Simulation summary

According to r2SCAN+D3(BJ), substitutional P on the Se site (P_{Se}) (site 4 of 4) in Ga₃SSe₂ (P3m1) (sublattice concentration 1/12) has an a-axis length of 3.711 Å, a unit-cell edge length c of 23.33 Å, an average distance from the impurity site to the 3 nearest atoms of 2.293 Å and a volume change per atom of -1.335 %. According to GGA-PBEsol, Co₂Ni₄Pt (Imm2) has a density of states within about 0.2 eV of the Fermi energy of 1.161 states/eV per atom, a spin polarization ratio near the Fermi energy of -70.31 %, a Hill-averaged shear modulus G_H of 112.7 GPa, a polycrystalline Young's modulus (Hill) of 291.9 GPa, a highest spin moment of any atom of 1.791 Bohr magnetons and a polycrystalline Poisson's ratio ν (Hill average) of 0.295. According to GGA-PBEsol, a (001) film of BaSnBi2 (about 9 Å thick (on the ordered crystal's own axes), with P for the outermost Bi) has a calculated electronic band gap of 0.00 eV. At the GGA-PBEsol level, MgCdTe2 (I-42d) shows an atomic volume of 33.7 Å3/atom. At the HSE level, a (0001) slab of Pd₃Se₂ (R32) (film thickness 5.2 Å) (remark: doubtful: it includes the strain energy of another functional's geometry) shows a surface energy of 1.03 J/m^2. According to HSE, a (110)-oriented slab of Al₂AuSc₃ (≈10-Å-thick layer) (remark: doubtful: this k-mesh is coarse for a metal) has a workfunction of 3.70 eV. At the rVV10 level, substitutional Sb on the Sn site (Sb_{Sn}) (site 3 of 3) in S₆Se₂Sn₃Ti (P3m1) (sublattice concentration 1/12) (remark: doubtful: the moment doesn't fit the electron count, so bands are partly filled on this k-mesh) shows a net spin magnetic moment per cell of 0.721 Bohr magnetons and a highest spin moment of any atom of 0.082 Bohr magnetons. According to TM, TiCo3Al2 (P4/mmm) (remark: doubtful: it includes the strain energy of another functional's geometry) has a formation energy from the elements of -0.55 eV per atom. At the PET-OMAD-S (machine-learned potential) level, a (010) slab of Al₂GaInP₂Sb₂ (Cm) (film thickness 8.3 Å) shows a surface energy of 0.49 J/m^2. According to vdW-DF, a two-dimensional (2D) nanosheet of Se₈VZr₃ (R3̄m) (1L nanosheet) has a density of states within about 0.2 eV of the Fermi energy of 0.470 states/eV per atom, a spin polarization ratio near the Fermi energy of 86.08 % and a highest spin moment of any atom of 1.484 Bohr magnetons. At the PET-MAD-S 1.6 (machine-learned potential) level, a (001) slab of FeB-type LaSi (film thickness 12.0 Å) shows a surface energy of 1.24 J/m^2. At the HSEsol level, the neutral N interstitial (Nᵢ) in Ga₃InLa₂Zn₄ (P4̄m2) (cell size N_atoms = 30) shows a density of states within about 0.4 eV of the Fermi energy of 0.249 states/eV per atom. According to GGA-PBEsol, a neutral Sn-on-In antisite in Ag5InSn (C2/c) (28-atom cell, from the pure elements) has an E_form of 0.19 eV. According to vdW-DF-cx, Al₃RuSc₃Sn₂ (P6̄2m) (remark: doubtful: it includes the strain energy of another functional's geometry) has a formation energy from the elements of -0.65 eV per atom. At the HSE level, BaP₂Zr (R3̄m) shows a density of states within about 0.2 eV of the Fermi energy of 0.090 states/eV per atom. According to HSE, a (010) slab of Ta₄W₃ (Cm) (film thickness 8.0 Å) has a workfunction of 3.96 eV.